Computed values

- SiO₂ on (112̄0) 4H-SiC, C atom (bonded to 4 Si at 1.86 to 1.90 Å; 3.2 Å from the defect's centre; 6.8 Å into the 4H-SiC from the other interface) at Si on C's site (charge 0; 6.8 Å into the 4H-SiC from the interface) in a stack: HSE06 (remark: one small model of the interface) ground-state C partial charge from intrinsic atomic orbitals -1.04 e